Simulation summary

scalar-relativistic ωB97M-V gives an isolated pair of neutral In and W atoms (lowest electronic state found, relative to the separate atoms) (remark: not checked against measurements) a V(r = 0.4 Å) of 8046.8 eV, a V(r = 0.45 Å) of 5549.6 eV, a V(r = 0.5 Å) of 3939.2 eV, a V(r = 0.6 Å) of 2140.9 eV, a V(r = 0.7 Å) of 1226.4 eV and a V(r = 0.8 Å) of 719.2 eV. r2SCAN + SOC + Boltzmann transport with a constant mean free path gives Chevrel-phase YMo6S8 (at the r2SCAN equilibrium geometry) (remark: not checked against measurements) a transverse orbital magnetoresistance ratio averaged over three axes for field times mean free path of 100 T nm of 1.0 %, a transverse orbital magnetoresistance ratio averaged over three axes for field times mean free path of 1000 T nm of 28 %, a longitudinal orbital magnetoresistance Δρ/ρ at Bℓ = 100 T nm, averaged over three axes of 0.41 % and a longitudinal orbital magnetoresistance Δρ/ρ at Bℓ = 1000 T nm, averaged over three axes of 15 %.